Computed values

Formula; Space group; Case; Theory; Result
NbMoS2Se2; Cm, monoclinic; freestanding sheet, 1 layer; HSEsol; calculated E_gap 0.00 eV
CsTlCu2Ti2Se6; Pm, monoclinic; -; DFT-r2SCAN; "mean Tl–neighbor distance (6 nearest neighbors) 3.425 Å; mean Cs–neighbor distance (6 nearest neighbors) 3.507 Å"
keatite (silicon dioxide); -; Ag dopant on a Si site (site 1 of 2), 1 in 12; DFT-r2SCAN; "net spin magnetic moment per cell 1 Bohr magnetons; largest on-site spin moment 0.248 Bohr magnetons"
GeSiN2O (010); Cc, monoclinic; 8.5 Å film; MS1; conduction band minimum below the vacuum level 3.83 eV
HfRh3Ge2; P6_3/mmc, hexagonal; -; PET-MAD-S 1.6 (machine-learned potential); average volume per atom 15.2 Å³ per atom
MgZrIrAl (110); F-43m, cubic; 11.3 Å film; vdW-DF3-opt1; calculated E_gap 0.00 eV
ZrMoGe; Pnma; (100) surface, 10.5 Å film; DFT-PBEsol; surface energy γ 2.89 J/m2
TiCoSn (100); Pnma, orthorhombic; 12.4 Å film; DFT-HSE06; DOS within ~0.2 eV of E_F 0.298 states/eV per atom